{"formula": "ordered Sn0.3Ge0.3Si0.4", "sg": "R3m", "xc": "GFN1-xTB (tight binding)", "B0 [GPa]": 66}
{"formula": "SnGe2SiO8", "sg": "P-1", "xc": "DFT-PBEsol", "B0 [GPa]": 232}
{"formula": "Rh2CoNi2Al5", "sg": "C2/m", "xc": "PET-OMat-S (machine-learned potential)", "B0 [GPa]": 170}
{"formula": "MgSn2Br6", "sg": "P-31m", "xc": "PET-MAD-S 1.6+D3(BJ) (machine-learned potential)", "B0 [GPa]": 33}
{"formula": "CoCuAl", "sg": "F-43m", "xc": "DFT-PBEsol", "B0 [GPa]": 140}
{"formula": "FeCu3", "sg": "P4/mmm", "xc": "SevenNet-l3i5 (machine-learned potential)", "B0 [GPa]": 186}
{"formula": "GdInN2", "sg": "R-3m", "xc": "PET-OMat-S (machine-learned potential)", "B0 [GPa]": 139}
{"formula": "SiAsPO7", "sg": "P2_1", "xc": "MACE-MPA-0 (machine-learned potential)", "B0 [GPa]": 135}
{"formula": "In2GaN3", "sg": "Cm", "xc": "DFT-PBE", "B0 [GPa]": 135}
{"formula": "ScAl3N4", "sg": "Pm-3m", "xc": "DFT-PBE", "B0 [GPa]": 228}
{"formula": "B1 AlN", "xc": "DFT (LDA)", "B0 [GPa]": 267, "measured": "bulk modulus = 221 GPa (rock-salt, high-pressure phase, zero-pressure value, energy-dispersive XRD)"}
{"formula": "LaNiZnSi", "sg": "Cmmm", "xc": "MACE-MPA-0 (machine-learned potential)", "B0 [GPa]": 81}
{"formula": "YGaAlN3", "sg": "P2_1", "xc": "SevenNet-0 (machine-learned potential)", "B0 [GPa]": 148}
{"formula": "Y2STe2", "sg": "Amm2", "xc": "PET-OMat-S (machine-learned potential)", "B0 [GPa]": 47}
{"formula": "SnGeSeS", "sg": "Pm", "xc": "rVV10", "B0 [GPa]": 30}
{"formula": "Cd3HgSeS3", "sg": "Pm", "xc": "PET-MAD-S 1.6+D3(BJ) (machine-learned potential)", "B0 [GPa]": 58}
{"formula": "Ge3As4", "sg": "P-43m", "xc": "PET-OMAD-S (machine-learned potential)", "B0 [GPa]": 45}
{"formula": "Mg2GeO4", "sg": "I-42d", "xc": "DFT-PBEsol", "B0 [GPa]": 73, "measured": "Mg2GeO4 (phase not stated): bulk modulus = 179 GPa"}
{"formula": "ordered CdS0.5Te0.5", "sg": "P-4m2", "xc": "Stillinger-Weber (force field)", "B0 [GPa]": 49}
{"formula": "TiAl2GaO6", "sg": "R3", "xc": "MACE-MPA-0 (machine-learned potential)", "B0 [GPa]": 201}
{"formula": "BiSb3SeTe5", "sg": "Cm", "xc": "PET-OMat-S (machine-learned potential)", "B0 [GPa]": 10}
{"formula": "Ga6P3As2Sb", "sg": "P3m1", "xc": "SevenNet-0 (machine-learned potential)", "B0 [GPa]": 61}
{"formula": "CaCdSn2O6", "sg": "R3", "xc": "DFT-PBEsol", "B0 [GPa]": 125}
{"formula": "ordered GaTe0.5Se0.5", "sg": "P3m1", "xc": "PBE+D3(BJ)", "B0 [GPa]": 29}
{"formula": "HfMoC", "sg": "P3m1", "xc": "PET-OMat-S (machine-learned potential)", "B0 [GPa]": 198}
{"formula": "TaVN2", "sg": "P31m", "xc": "PET-OMAD-S (machine-learned potential)", "B0 [GPa]": 289}
{"formula": "Al4BSb3As2", "sg": "Cm", "xc": "SevenNet-0 (machine-learned potential)", "B0 [GPa]": 62}
{"formula": "In3Al2P3As2", "sg": "R3m", "xc": "MACE-MPA-0 (machine-learned potential)", "B0 [GPa]": 70}
{"formula": "L12 Ni3Pd", "xc": "DFT-PBEsol", "B0 [GPa]": 217}
{"formula": "ScGa2AlN4", "sg": "Cm", "xc": "DFT-PBE", "B0 [GPa]": 208}
{"formula": "SnSiSe4", "sg": "P21/c", "xc": "MACE-MPA-0 (machine-learned potential)", "B0 [GPa]": 40}
{"formula": "ordered Hf0.75Zr0.25N", "sg": "Pmmm", "xc": "DFT-PBEsol", "B0 [GPa]": 286}